## AlH2(N(CH3)2)/Al3Ta(110) (Al-terminated)
optB88-vdW//rev-vdW-DF2 results
remark: the same calculation in rev-vdW-DF2 missed its lab check
chemisorption or physisorption energy (negative if bound): -2.43 eV
ΔE_form (ref. Al(s), CH4(g), NH3(g), H2(g)): -0.28 eV

## PhSH adsorbed on bare TiN(100), non-dissociative adsorption, θ = 0.86 nm⁻²
r2SCAN+rVV10 results
remark: this method missed its lab check
E_slab+ads − E_slab − E_ads,free: -1.20 eV

## Al(CH3)3 adsorbed on the bare Mo(110) surface, non-dissociative adsorption, θ = 0.89 nm⁻²
rev-vdW-DF2 results
remark: the same calculation in r2SCAN+rVV10 missed its lab check; counts from the monomer, though the vapour can be largely dimers; at best metastable, as a reacted form is lower in r2SCAN+rVV10
E_slab+ads − E_slab − E_ads,free: -1.86 eV

## GaMe3 adsorbed on amorphous SiO2 with 4.1 OH per nm², coverage 0.69 per nm², intact
RPA+rSE@PBEsol//r2SCAN+rVV10 results
remark: not checked against measurements; one small patch, and a learned potential made the glass; the surface is metastable, as it has a lower form
E_slab+ads − E_slab − E_ads,free: -0.73 eV

## amorphous HfO2 with 6.7 F per nm², with adsorbed HF, non-dissociative adsorption, θ = 0.84 nm⁻²
ωB97M-V//r2SCAN+rVV10 results
remark: not checked against measurements; one small patch, and a learned potential made the glass; the surface is metastable, as it has a lower form; at best metastable, as a reacted form is lower in r2SCAN+rVV10; a bond of the surface opens
E_slab+ads − E_slab − E_ads,free: -1.03 eV

## CH3NC(CH3)NCH2/RuAl(100) (Al-terminated)
RPBE//rev-vdW-DF2 results
remark: the same calculation in rev-vdW-DF2 missed its lab check
chemisorption or physisorption energy (negative if bound): -2.34 eV
ΔE_form with CH4, NH3 and H2 gases as the energy reference: 4.44 eV

## pyridine adsorbed on bare monoclinic WO3(001), non-dissociative adsorption, θ = 0.92 nm⁻²
rev-vdW-DF2//r2SCAN+rVV10 results
E_slab+ads − E_slab − E_ads,free: -1.37 eV

## Ni(dmap)2 adsorbed on Ni/Si-terminated NiSi(111), dmap: 1-dimethylamino-2-propoxide
rev-vdW-DF2 results
remark: this method missed its lab check; some starts fell apart, so it may be short-lived
chemisorption or physisorption energy (negative if bound): -2.56 eV
energy of formation from Ni(s), CH4(g), H2O(g), NH3(g) and H2(g): 7.26 eV

## H2O2 adsorption complex on Si0.5Ge0.5(100)-(2x1) at an chlorine coverage of one atom per dimer atom, non-dissociative adsorption, θ = 0.82 nm⁻²
ωB97M-V//r2SCAN+rVV10 results
remark: not checked against measurements; one random arrangement of the alloy; at best metastable, as a reacted form is lower in r2SCAN+rVV10
E_slab+ads − E_slab − E_ads,free: -0.47 eV

## Hf(NMe2)4 adsorbed on fluorinated monoclinic ZrO2(-111), with 18.0 F per nm², non-dissociative adsorption, θ = 0.75 nm⁻²
ωB97M-V//r2SCAN+rVV10 results
remark: not checked against measurements; the surface is metastable, as it has a lower form; a bond of the surface opens
E_slab+ads − E_slab − E_ads,free: -2.62 eV

## CHF3 adsorbed on bare Si(100), with buckled dimers (p(2×2)), coverage 0.85 per nm², intact
ωB97M-V//r2SCAN+rVV10 results
remark: the same calculation in r2SCAN+rVV10 missed its lab check
E_slab+ads − E_slab − E_ads,free: -0.30 eV

## CHF3 adsorbed on bare Ti(0001), coverage 0.84 per nm², intact
r2SCAN+rVV10 results
remark: this method missed its lab check; the slab's magnetism is unchecked; the slab's magnetism is probably much exaggerated
E_slab+ads − E_slab − E_ads,free: -0.20 eV